{"compound": "orthorhombic europium manganite", "method": "PBEsol", "incompressibility [GPa]": 166, "experimental value": "bulk modulus = 185 GPa (orthorhombic, 298 K, Birch-Murnaghan fit, K0' free, high-pressure synchrotron XRD)"}
{"compound": "cubic ErPdSb", "space_group": "F-43m, No. 216", "method": "PBE0", "incompressibility [GPa]": 100}